Simulation summary

HfZrO₄ (#4), silicon-for-oxygen substitution (Si(O)), ordered alloy, substitution at a 2a site surrounded by 2 zirconium, 1 hafnium and 1 oxygen atoms, on average 2.21 Å away / r2SCAN with HSE06 band edges (remark: such peaks were too low in GaN) / emission peak energy for radiative hole capture in charge state +2 1.91 eV
monoclinic ZrO₂ (#14), tantalum interstitial (Taᵢ) / r2SCAN with HSE06 band edges (remark: a lower state may be missing; an unsure finite-size correction; such peaks were too low in GaN) / PL band maximum ħω_max for radiative capture of a CBM electron in charge state +5 2.01 eV